compound; space group; case; theory; remark; result
Eu3(BO3)2; C2/c; -; DFT (r2SCAN); -; "avg. on-site spring constant k of Eu 129 N/m; avg. on-site spring constant k of B 587 N/m; avg. on-site spring constant k of O 277 N/m"
Y(NO3)3; P21/c; holes; r²SCAN with spin–orbit coupling; The holes are so heavy that they may hop rather than move in bands, which the calculation assumes; "Seebeck coefficient at 300 K and a carrier concentration of 1e+18 cm⁻³ 758 uV/K; Seebeck coefficient at 300 K and a carrier concentration of 1e+19 cm⁻³ 559 uV/K; Seebeck coefficient at 300 K and a carrier concentration of 1e+20 cm⁻³ 361 uV/K; Seebeck coefficient at 300 K and a carrier concentration of 1e+21 cm⁻³ 160 uV/K"
CuMg2InS4; I-42m; -; r²SCAN with spin–orbit coupling; -; "undoped a-axis Seebeck coefficient at 900 K -707 uV/K; thermopower S (undoped, c direction, 900 K) -772 uV/K"
Sc5Hf3N8; R-3m; -; DFT (r2SCAN); -; "upper limit of the phonon spectrum 618 cm⁻¹; centroid of the phonon DOS 366 cm⁻¹; Debye temperature from the mean phonon frequency 703 K; largest phonon band gap 67 cm⁻¹; ZPE 68.1 meV/atom; gravimetric heat capacity at constant volume (298 K) 0.348 J g⁻¹ K⁻¹"
SrAuScTe3; P2_1/m; electron carriers; HSE06 with spin–orbit coupling; -; "Seebeck coefficient at 300 K and a carrier concentration of 1e+18 cm⁻³ -406 uV/K; Seebeck coefficient at 300 K and a carrier concentration of 1e+19 cm⁻³ -215 uV/K; Seebeck coefficient at 300 K and a carrier concentration of 1e+20 cm⁻³ -71 uV/K"
Pr4Si3S12; R3c; -; DFT (r2SCAN); -; "phonon contribution to the Helmholtz free energy (T = 50 K) 44 meV/atom; phonon contribution to the Helmholtz free energy (T = 100 K) 40 meV/atom; phonon contribution to the Helmholtz free energy (T = 200 K) 24 meV/atom; phonon contribution to the Helmholtz free energy (T = 298 K) -1 meV/atom; phonon contribution to the Helmholtz free energy (T = 600 K) -119 meV/atom; phonon contribution to the Helmholtz free energy (T = 1000 K) -334 meV/atom"
Zn4MnS5; P3m1; -; DFT (r2SCAN); -; "Zn phonon band center 149 cm⁻¹; Mn phonon band center 168 cm⁻¹; S phonon band center 267 cm⁻¹"
CaAgAs; P-62m; -; DFT (r2SCAN); -; "√⟨u²⟩ per Cartesian component for Ca at 0 K 0.051 Å; √⟨u²⟩ per Cartesian component for Ag at 0 K 0.046 Å; √⟨u²⟩ per Cartesian component for As at 0 K 0.042 Å"